{"compound": "CHCHCHCHC* → CHCHCHC* + CH* on Al/Ir-terminated IrAl(110)", "method": "RPBE//rev-vdW-DF2", "energy barrier for the surface reaction from the adsorbed initial state [eV]": 1.12}
{"compound": "reaction Ni(iPr-dad)* → Ni* + iPr-dad* on Ni(111)", "system": "iPr-dad: 1,4-diisopropyl-1,4-diazabutadiene", "method": "rev-vdW-DF2", "remark": "this method missed its lab check", "energy barrier for the surface reaction from the adsorbed initial state [eV]": 0.74}
{"compound": "elementary step RuO2* → RuO* + O* on N-covered Ru(0001) with 5.9 preadsorbed N atoms per nm²", "system": "slab cell with a surface area of 1.02 nm²", "method": "r2SCAN+rVV10//rev-vdW-DF2", "remark": "the same calculation in rev-vdW-DF2 missed its lab check on clean surfaces' barriers", "energy barrier for the surface reaction from the adsorbed initial state [eV]": 0.51, "reverse reaction barrier with respect to separately adsorbed products [eV]": 0.95, "change in transition-state energy from the clean surface, with both energies relative to the gas [eV]": 1.44}
{"compound": "CH2CNH(a) → CH2CN(a) + H(a) on the Si-terminated (111) face of CoSi2", "method": "optB88-vdW//rev-vdW-DF2", "remark": "the same calculation in rev-vdW-DF2 missed its lab check", "energy barrier for the surface reaction from the adsorbed initial state [eV]": 1.43, "transition-state energy referenced to the vapor-phase reactant [eV]": -0.68}
{"compound": "CH2OH* dissociation into CH2* and OH* on Mo(111)", "method": "rev-vdW-DF2", "remark": "this method missed its lab check", "energy barrier for the surface reaction from the adsorbed initial state [eV]": 0.38}
{"compound": "the reaction CH3CH2OH* → CH3CHOH* + H* on Co(0001)", "method": "rev-vdW-DF2", "remark": "this method missed its lab check", "energy barrier for the surface reaction from the adsorbed initial state [eV]": 0.83, "transition-state energy referenced to the vapor-phase reactant [eV]": 0.19}
{"compound": "reaction AlCpCl2* → AlCl2* + (Cp)* on Al-terminated RuAl(100)", "method": "rev-vdW-DF2", "remark": "this method missed its lab check; the saddle has no imaginary mode on a rigid slab; close to its periodic image, so may depend on the cell's size; the saddle is mainly another motion than the bond's breaking", "energy barrier for the surface reaction from the adsorbed initial state [eV]": 0.71, "transition-state energy referenced to the vapor-phase reactant [eV]": -1.74}
{"compound": "the reaction SiHBr* → SiH* + Br* on Si-terminated C54-TiSi2(111)", "method": "RPBE//rev-vdW-DF2", "energy barrier for the surface reaction from the adsorbed initial state [eV]": 0.54}
{"compound": "dissociation of SiBrCl2* into SiBrCl* and Cl* on the Si-terminated TiSi(210) surface (lattice parameters b < c < a)", "method": "RPBE//rev-vdW-DF2", "energy barrier for the surface reaction from the adsorbed initial state [eV]": 0.13}
{"compound": "the reaction OOH* → O2* + H* on W(110)", "method": "r2SCAN+rVV10//rev-vdW-DF2", "remark": "the same calculation in rev-vdW-DF2 missed its lab check; only an estimate, as no saddle converged; the top lies below the separated reactants or products", "energy barrier for the surface reaction from the adsorbed initial state [eV]": -0.02}
{"compound": "Rh(CH2CHCH)(CO)2* dissociation into Rh(CO)2* and CH2CHCH* on Rh(111)", "method": "RPBE//rev-vdW-DF2", "remark": "DFT didn't follow the whole path", "energy barrier for the surface reaction from the adsorbed initial state [eV]": 0.61}
{"compound": "C6* chain scission to 2 CCC* on Ir(211)", "system": "chain-C6: a chain of bare carbon atoms", "method": "RPBE//rev-vdW-DF2", "remark": "a much lower path may exist", "energy barrier for the surface reaction from the adsorbed initial state [eV]": 1.69}